| Compound | Space group | Case | Theory | Result | experiment |
|---|---|---|---|---|---|
| PtAgCuZn | Pmm2 | - | DFT-r2SCAN | a-axis length 2.779 angstrom; cell parameter along the b axis 3.835 angstrom; lattice parameter c 5.424 angstrom; ρ_calc 12.41 g cm⁻³; mean nearest-neighbour (NN) spacing 2.596 angstrom; separation of the closest pair of atoms 2.534 angstrom | - |
| trigonal Te | - | (0001) slab, 7.9 Å thick film | DFT-HSE06 | vacuum work function 5.14 eV | Te (P3121): work function 4.65 eV (photoelectric) |
| N₂ScY | P4/mmm, no. 123 | (110) slab, 7.0 Å thick film | DFT-PBEsol | VBM depth below vacuum 3.18 eV | - |
| CoCu | P-6m2 | (11-20) surface, 6.2 Å film | DFT-PBE | vacuum work function 4.50 eV | - |
| AsMg₂Na₂Sb | Pmma, no. 51 | - | HSE06+D3(BJ) | calculated largest E_g near the Fermi energy 1.728 eV; calculated HOMO-LUMO energy gap ΔE_HL 1.728 eV | - |
| GeSeSn₄Te₄ | R3m, no. 160 | (11-20) slab, 6.6 Å thick film | DFT-PBE | surface energy σ 0.30 J/m2 | - |
| LuRbSe₂ | R-3m, no. 166 | (11-20) slab, 6.2 Å thick film | PBE+D3(BJ) | surface energy σ 0.78 J/m2 | - |
| Hg₂S₄SeZn₃ | R3m, no. 160 | (11-20) slab, 7.9 Å thick film | DFT-HSE06 | calculated E_g^dir 2.326 eV | - |
| Ga₂In₄Se₅Te | Cm, no. 8 | nanosheet, 1-layer slab | r2SCAN+rVV10 | calculated E_g^dir 1.501 eV | - |
| half-Heusler CoSbTa | - | - | DFT-PBE | a-axis length 5.967 angstrom; ρ_calc 11.31 g cm⁻³; mean nearest-neighbour (NN) spacing 2.584 angstrom; separation of the closest pair of atoms 2.584 angstrom | - |
| willemite-II N₄Si₃ | I-43d, no. 220 | neutral Liᵢ defect, 28-atom cell, μ_i = μ_i(pure element) | DFT-r2SCAN | formation energy E_f 4.70 eV | - |
| alpha-P₂W | - | (100) slab, 14.8 Å thick film | DFT-PBEsol | surface energy σ 1.80 J/m2 | - |
| In3GaAl2N6 | Cm | - | DFT-r2SCAN | volume per atom 13.0 Å³/atom | - |
| CSi₆Sn | P-42m, no. 111 | - | DFT-PBE | mean density of states in a window of roughly ±0.4 eV centred on E_F 0.195 states/eV per atom | - |
| GeRuTi | P4/nmm, no. 129 | - | PET-MAD-S 1.6 (machine-learned potential) | lowest Γ-point phonon frequency excluding acoustic modes (imaginary reported as negative) 145.9 cm⁻¹ | - |
| Al₃Ru₂ | I4/mmm, no. 139 | (001) slab, 14.3 Å thick film | DFT (LDA) | surface energy σ 1.45 J/m2 | - |